{"compound": "Y8Te3", "space_group": "C2/m", "method": "DFT-PBEsol", "density of states within about 0.4 eV of the Fermi energy [states/eV per atom]": 1.072}
{"compound": "Ti4Al2Sn5Ge", "space_group": "Cm", "method": "TM", "density of states within about 0.4 eV of the Fermi energy [states/eV per atom]": 0.450}
{"compound": "NiWSe4", "space_group": "P2/c", "method": "DFT-r2SCAN", "density of states within about 0.4 eV of the Fermi energy [states/eV per atom]": 0.625}
{"compound": "μ-Ta7Co6", "system": "+1% uniaxial deformation along [0001]", "method": "DFT-PBEsol", "density of states within about 0.4 eV of the Fermi energy [states/eV per atom]": 1.073, "E_strain [meV per atom]": 1.484, "tension-positive uniaxial stress [GPa]": 3.375}
{"compound": "VTi2Si3C6", "space_group": "P3m1", "system": "+2% uniaxial deformation along [11-20]", "method": "optB88-vdW", "density of states within about 0.4 eV of the Fermi energy [states/eV per atom]": 0.319}
{"compound": "CdSiAs2 (cadmium silicon diarsenide)", "space_group": "Ama2", "method": "DFT-HSE06", "density of states within about 0.4 eV of the Fermi energy [states/eV per atom]": 0.084}
{"compound": "MnVRh10", "space_group": "Imm2", "method": "DFT-PBEsol", "remark": "not the ground state", "density of states within about 0.4 eV of the Fermi energy [states/eV per atom]": 1.246, "degree of spin polarisation around EF [%]": 10.48, "largest atomic spin magnetic moment [Bohr magnetons]": 2.609}
{"compound": "Cs3RbGa4H4", "space_group": "Pm", "method": "v2-sregTM", "density of states within about 0.4 eV of the Fermi energy [states/eV per atom]": 0.263}